Computed values

Formula & Space group & System & Method & Remark & Result \\
\hline
β-Si$_{3}$N$_{4}$ (0001) with surface densities of 6.0 nm⁻² for NH$_{2}$ and 6.0 nm⁻² for NH & - & N atom (in C6H18N3Zr; bonded to 2 C and Zr; one of 2 alike) of the adsorbed product of the step N-Zr(NEtMe)3* + NH3 → N-Zr(NH2)(NEtMe)2* + HNEtMe (earlier: Zr(NEtMe)4 binds at N-H and loses NEtMe as HNEtMe), coverage 0.67 per nm² & r2SCAN on r2SCAN+rVV10 geometries & the product may have lower forms & N Bader charge (ground state) -1.26 e; Q$_{Bader}$ of N (final state, incl. core-hole charge) -1.19 e; ΔN$_{Bader}$ of the adsorbate (core-hole state minus ground state, overestimates charge transfer) 0.16; highest minus lowest initial-state N 1s core-level shift (CLS) among like atoms 0.27 eV \\
wurtzite GaN & P63mc & Os on Ga's site, charge +1 & r²SCAN & - & N Bader charge (mean of 4 atoms, 2.0 Å from defect centre) -1.42 e; net atomic charge from Bader analysis for one N atom 3.1 Å from the center of the defect -1.61 e; Ga Bader charge (mean of 3 atoms, 3.1 Å from defect centre) 1.61 e; Ga Bader charge (mean of 6 atoms, 3.2 Å from defect centre) 1.61 e; net atomic charge from Bader analysis for one Ga atom 3.3 Å from the center of the defect 1.61 e \\
α-cristobalite SiO2(101) with 4.9 single silanols per nm² & - & N atom (in C4H13N2OSi; bonded to 2 C and Si; one of 2 alike) of the adsorbed product of the step O-SiH(NMe2)2* + H2O2 → O-Si(NMe2)2(OH)* + H2O (earlier: SiH(NMe2)3 binds at O-H and loses NMe2 as HNMe2), coverage 0.61 per nm² & r2SCAN on r2SCAN+rVV10 geometries & the product may have lower forms & N Bader charge (ground state) -1.58 e; Q$_{Bader}$ of N (final state, incl. core-hole charge) -1.33 e; ΔN$_{Bader}$ of the adsorbate (core-hole state minus ground state, overestimates charge transfer) 0.08; highest minus lowest initial-state N 1s core-level shift (CLS) among like atoms 0.30 eV \\